Calculated properties

crystal & symmetry & system & method & remark & result \\
\hline
amorphous SiO2 with 2.1 OSiMe3 and 2.1 OH per nm² & - & etch step (*O)3Si(OH) + HF(g) + NH3(g) → (*O)3SiF + H2O(g) + NH3(g) (HF replacing OH, with NH3 as the proton's relay), at the Si that starts bonded to O at 1.60, O at 1.61, O at 1.62 and O at 1.65 Å, whose 1.62 Å bond breaks, 1.45 nm² cell & HSE06-D3(BJ)//r2SCAN+rVV10 & not checked against measurements; one patch of a glass that a learned potential made; one site of one small amorphous model & overall reaction energy (isolated reactants to isolated products) -0.07 eV; reaction energy ΔE$_r$ (free reactants to adsorbed products, desorption excluded) -1.24 eV; E$_{des}$ (both gaseous products together) 1.17 eV \\
Mo-site Pb in free-standing 2H-MoS$_2$ single layer & - & - & dielectric-dependent range-separated hybrid r2SCAN & - & q at E$_F$ = E$_{VBM}$ + E$_g$/2 0.00 e; most positive stable charge state 1 e; lowest stable charge state -2 e \\
the aqueous cleavage of the Si-Si bond of SiHF-Si on an edge of a ten-atom cage cut from silicon and capped with H, as on a (100) face (a cluster model of silicon) by OH⁻ with N(CH3)4⁺ & - & 3 further explicit waters, etchant at 1 mol/L, its parts already together, associative path & LC-ωPBE-D3(BJ)/SMD//B3LYP-D4 & this method missed its lab check; no saddle was found, so a constrained structure stands in for it & Gibbs free energy of the first transition state (Si-O bond formation and H transfer) relative to the separated reactants at 25 °C 25.7 kJ mol⁻¹; free energy of the Si–Si cleavage transition state TS2 at 25 °C relative to the reactants at infinite separation -0.1 kJ mol⁻¹ \\
reaction Pt(CH3C(O)CHC(CH2)O)(acac)* → Pt(acac)* + CH3C(O)CHC(CH2)O* on Si-terminated PtSi(011) (axes b < a < c) & - & acac: acetylacetonate & optB88-vdW//rev-vdW-DF2 & the same calculation in rev-vdW-DF2 missed its lab check & activation energy from the adsorbed reactant 0.34 eV \\
θ-Al$_2$O$_3$ & C2/m, no. 12 & interstitial H atom adjacent to an Al vacancy (H$_\text{i}$–V$_\text{Al}$), charge +1, spin 3/2, on the Al site with 4 O at a mean 1.77 Å, about Cs symmetry, nucleus: Al with 6 O at 1.84 to 1.96 Å, part of the defect, 3.49 Å from the atom with the most spin & DD-PBE0 on HSE06 geometries & the isotropic part lacks core polarization & isotropic component of the aluminum-27 hyperfine interaction -22.6 MHz; ²⁷Al dipolar hyperfine coupling b (A$_∥$ = a$_{iso}$ + 2b) 0.48 MHz \\
Ni3Si & Pm-3m & dissolved Nb, rich limits set by the pure elements or spontaneous vacancies, ignoring other compounds & optB86b-vdW on r2SCAN geometries & not checked against measurements; a lower, disordered structure isn't counted; this route is in doubt & activation energy for interstitial diffusion at equilibrium under Ni-rich conditions, referenced to the most stable site 6.51 eV; activation energy for interstitial diffusion at equilibrium under Si-rich conditions, referenced to the most stable site 5.09 eV \\
Al3Sc & Pm-3m & randomly placed interstitial B atoms, 2.9 per 100 lattice sites & r2SCAN on PBEsol geometries & - & approximate percentage of the projected density of states at E$_F$ on Sc atoms 66 %; approximate percentage of the projected density of states at E$_F$ on Al atoms 31 %; approximate percentage of the projected density of states at E$_F$ on B atoms 3 % \\
one W atom adsorbed on clean p(2×2)-reconstructed Ge(100) with asymmetric dimers & - & reactive adsorption included & DFT (PBEsol) & the same calculation in r2SCAN+rVV10 missed its lab check; may include a change of the surface itself; an atom lies within the surface; it reacts with the surface, and a lower structure may well be missing & E$_{bind}$ vs. free atom (> 0 if bound) 7.65 eV \\